DFT results

DFT-r2SCAN predicts that BaIrSiO6 (space group P312) (-1% uniaxial strain along [11-20]) has a softest optical mode frequency at q = 0 (negative if unstable) of 86.77 cm^-1.
HISS+SOC predicts that L12 TiIr3 (space group Pm-3m) has a softest optical mode frequency at q = 0 (negative if unstable) of 137.9 cm^-1.
DFT-r2SCAN predicts that AlHI (space group Immm) (on the lattice of InHI) (remark: doubtful: it relaxed to a cell whose proportions differ from the given one's by over 8%) has a softest optical mode frequency at q = 0 (negative if unstable) of -32.86 cm^-1, an average ε∞ of 5.234 and a mean long-wavelength refractive index of 2.288.
DFT-PBEsol gives the Li-Ta-Ir-Al compound LiTaIrAl (space group F-43m) (at 8 GPa) a softest optical mode frequency at q = 0 (negative if unstable) of 187.3 cm^-1 and an optical birefringence (extraordinary minus ordinary) of 0.000.
DFT-PBEsol gives the Hf-Ta-Al compound HfTa2Al4 (space group I4/mmm) a softest optical mode frequency at q = 0 (negative if unstable) of 78.52 cm^-1, an e-ph resistivity at room temperature (I ∥ ab) of 47.37 uOhm cm, a ρph(300 K) along c of 34.71 uOhm cm, an electron-phonon coupling constant λ of 0.215 and an electron MFP at room temperature of 9.776 nm.
PET-OMat-S (machine-learned potential) gives HfZnNi (space group I4mm) a softest optical mode frequency at q = 0 (negative if unstable) of 135.5 cm^-1.
DFT-r2SCAN predicts that Al3P2Sb (space group P-4m2) has a softest optical mode frequency at q = 0 (negative if unstable) of 56.80 cm^-1.
MACE-MPA-0+D3(BJ) (machine-learned potential) gives AlIn3P2AsSb (space group P1) a softest optical mode frequency at q = 0 (negative if unstable) of 59.42 cm^-1.